formula  system  theory  remark  final-state partial charge on Hf from Bader analysis, including the charge of the core hole [e]
fluorinated m-HfO2(-111) slab with 18.3 F atoms per nm² of surface  surface Hf atom (bonded to 4 F and 4 O; 2.2 Å below the adsorbate-free surface's top heavy atom) beside intact adsorbed SiH3(NiPr2), coverage 0.76 per nm²  r²SCAN on r²SCAN+rVV10 geometries  the surface is metastable, as it has a lower form; a bond of the surface opens; less sure, as electrons probably drifted into a level that the hole pulls down  2.80